First-principles data

1. Zr3AgZn2 intermetallic (space group #99): r2SCAN+D3(BJ)-ATM+SOC average volume per atom 18.9 Å3/atom